r²SCAN on PBEsol geometries predicts that fluorine interstitial at a 71° mixed dislocation with Burgers vector b = 1/2⟨111⟩ in Mo (molybdenum) (space group Im-3m, cubic) (b = 1/2⟨111⟩, line direction ⟨111⟩, slip plane (110), defect spacing of 8.1 Å along the line) (remark: this method missed its lab check in other metals) has a dislocation binding energy E<sub>b</sub> (E<sub>b</sub> > 0 means attraction) of 3.03 eV. r²SCAN+rVV10 gives Y-doped polar orthorhombic ZrO<sub>2</sub> (Pca2₁) with Y on 6.25% of cation sites and charge-compensating vacancies on 1.56% of O sites (in-plane lattice fixed to the polar phase's (001) plane at -1% biaxial strain, most stable orientation of this phase, one Zr<sub>30</sub>Y<sub>2</sub>O<sub>63</sub> special quasirandom structure) an average Bader charge of Y of 2.24 e, an average Bader charge of Zr of 2.69 e and an average Bader charge of O of -1.35 e. optB88-vdW//r²SCAN+rVV10 gives the reaction [C4H9O3P]H* + MoO2Cl2 → [C4H9O3P]MoO2Cl* + HCl at a full inhibitor layer of butylphosphonic acid (bound by BuPO3H2 + OH* → PC4H10O3* + H2O; 3.4 per nm²) on a-SiO<sub>2</sub> slab with 4.1 surface OH per nm² (slab cell with a surface area of 1.45 nm²) (remark: not checked against measurements; a chelated product may be lower; one patch of a glass that a learned potential made; the slab has a lower form) a reaction energy with the products still adsorbed, referenced to the separated reactants of -0.55 eV and a reaction energy including product desorption, relative to the separated reactants of -0.39 eV. transition-state theory on r²SCAN+rVV10 predicts that the reaction Hf(NMe2)4 → Hf(NMe2)3* + NMe2* (Hf(NMe2)4 = tetrakis(dimethylamido)hafnium) at a full inhibitor layer of thiophene (bound by thiophene → C4H4S*; 2.5 per nm²) on clean Ru(0001) (1.57 nm² surface unit cell, gas-phase pressure of 10 Pa) (remark: not checked against measurements; from a constrained structure, not a true saddle; with estimated vibrations) has a log10 of the site-normalized net reaction rate in s⁻¹ at 150 °C, with competing channels neglected of -25.3, a log10 of the site-normalized net reaction rate in s⁻¹ at 250 °C, with competing channels neglected of -21.7 and a log10 of the site-normalized net reaction rate in s⁻¹ at 350 °C, with competing channels neglected of -19.3.